DFT results

## amorphous HfO2 with 6.7 F atoms/nm², surface Hf atom (bonded to 5 O and F, and to Cl of the adsorbate; 3.4 Å below the adsorbate-free surface's top heavy atom) beside reacted Si2Cl6 (split into Cl5FSi2 (with F from the slab, on Hf) and Cl (on Hf)), coverage 0.84 per nm²
PBEsol ΔSCF on r2SCAN+rVV10 geometries results
remark: its lab check passed, but had no case like this; one small patch, and a learned potential made the glass; the surface is metastable, as it has a lower form; its calibration, in a metal, may not carry over; other products may be lower; less sure for a transition metal in a compound
Hf 4f7/2 core ionization energy (relative to the vacuum level of the surface with no adsorbate, calibrated using one experimental peak): 22.19 eV